Calculated properties

We ran HSE06 on ZnGeP2 (P-42c) and found that its theoretical electronic band gap is 0.96 eV. When ZnGeP2 (I-42d) is measured, the band gap is 2.2 eV.